Simulation summary

With DFT (PBEsol), we obtain for the (001) face of tetragonal Au4Cu (I4/mmm) (film 9.7 angstroms in thickness) a calculated bandgap energy of 0.00 eV.

Calculations on the (110) surface of CaMgAuIn (C2/m) (8.2 Å film) with DFT (PBEsol) yield a calculated bandgap energy of 0.00 eV.